MgZnO2 (Pmc21) with Zr on 3.12% of the Mg sites (6.6×10²⁰ cm⁻³), ordered alloy, periodic array of neutral dopants, at the undoped r2SCAN lattice, no spin-orbit coupling
functional: LAK on r2SCAN geometries
remark: not checked against measurements
mean energy of the second-lowest Zr d level in the conduction band (above the valence band edge): 5.64 eV
bottom of the second-lowest Zr d level in the conduction band (above the valence band edge): 5.43 eV
top of the second-lowest Zr d level in the conduction band (above the valence band edge): 6.35 eV
filling of the second-lowest Zr d level in the conduction band: 0.0 %
share on Zr of the second-lowest Zr d level in the conduction band: 40 %